formula & symmetry & theory & remark & result \\
\hline
Pb$_{6}$O(BO$_{3}$)$_{3}$Br(010) & Pbcm & r2SCAN+rVV10 & perhaps lowered by a distortion & E$_{surf}$ 0.6 J m-2 \\
Ca$_{5}$In$_{2}$Sb$_{6}$(010) & Pbam & r2SCAN & may be polar & E$_{surf}$ 0.7 J m-2 \\
NaZnSb & P6$_{3}$/mmc & r2SCAN+rVV10 & - & mass per unit volume 4.62 g/cm3; E$_{hull}$ (compound itself excluded from the hull) 17 meV/atom; energy of cohesion 2.25 eV atom⁻¹ \\
LaZn3In & Cmme & r2SCAN+rVV10 & - & average volume per atom 21 A^3/atom \\
La$_{2}$NiP & Cmcm & r2SCAN+rVV10 & - & magnetization M 0.0 μ_B/atom \\
ScPtIn & P-62m & r2SCAN & - & magnetization M 0.0 μ_B/atom \\
Pt$_{8}$Sn & I4/mmm & r2SCAN & - & mass per unit volume 19.75 g/cm3; E$_{hull}$ (compound itself excluded from the hull) 5 meV/atom; energy of cohesion 5.58 eV atom⁻¹; N(E$_{F}$) 1.00 per eV per atom \\
TiSCl & Pmmn & r2SCAN+rVV10 & - & E$_{f}$ -1.8 eV atom⁻¹ \\
La$_{5}$ScIn$_{6}$ & Immm & r2SCAN & - & E$_{f}$ -0.6 eV atom⁻¹ \\
Li3Al2 & R-3m & r2SCAN & - & magnetization M 0.0 μ_B/atom \\
SmCuP2 & I4/mmm & r2SCAN & 4f moments left out & magnetization M 0.0 μ_B/atom \\
LaAl$_{4}$(112) & I4/mmm & r2SCAN & - & WF 4.0 eV \\